| compound | space group | case | theory | result | experimental value |
|---|---|---|---|---|---|
| LuRh | Pm-3m | (211) surface | r2SCAN meta-GGA | surface energy 1.75 J/m² | - |
| Ba11In6O3 | I4/mcm | (001) surface | RPBE | adsorption energy of H by RPBE -0.49 eV | - |
| monoclinic Ga2Si2O7(100) slab | C2/c | - | r2SCAN meta-GGA | surface energy 0.87 J/m² | - |
| β-Ga2Se3 | Cc | - | G0W0 with spin-orbit coupling | computed band gap 2.44 eV | band gap = 2.04 eV (β, 77 K, indirect, electroabsorption) |
| orthorhombic LiNiSbO4(110) slab | Imma | slab: large | the study of adsorption in HSE06+D4 (starting from r2SCAN's structures) | adsorption energy of OH by HSE06+D4 0.56 eV | - |
| Sr3Sn2O7 | Cmcm | neutral O vacancy, O-rich | HSE06 hybrid DFT | defect formation energy 4.44 eV | - |
| monoclinic lead sesquioxide (Pb2O3) | P2_1/c | - | r2SCAN meta-GGA | density 9.82 g/cm³; energy above competing phases 9 meV/atom; cohesive energy 3.93 eV/atom | density = 10.05 g/cm³ (298 K) |
| YGaTeO6 | P-31c | - | HSE06 hybrid DFT | computed least direct gap 5.43 eV | - |
| Pr2PtZn | P21/m | - | r2SCAN meta-GGA | shear modulus 18 GPa; Young's modulus 49 GPa | - |
| orthorhombic La2ZrN3 | Immm | - | r2SCAN meta-GGA | volume 15.9 Å³ per atom | - |
| rhombohedral Th3Pd4 | R-3 | - | r2SCAN+rVV10 | computed band gap 0.00 eV | - |
| vysotskite (PdS) | P42/m | - | r2SCAN+rVV10 | net moment 0.00 μB per atom | - |
| triclinic PbCuAsO4(011) slab | P-1 | - | r2SCAN meta-GGA | surface energy 0.31 J/m² | - |
| Fe7Co4Ga | Cmmm | (010) surface | r2SCAN meta-GGA | work function 4.76 eV | - |
| orthorhombic ruthenium dinitride (RuN2) | Pnnm | - | DFT (PBEsol) | volume 8.8 Å³ per atom | - |
| tetragonal K2TeBr2Cl4(101) slab | I4/m | - | r2SCAN+rVV10 | ionization potential 6.34 eV | - |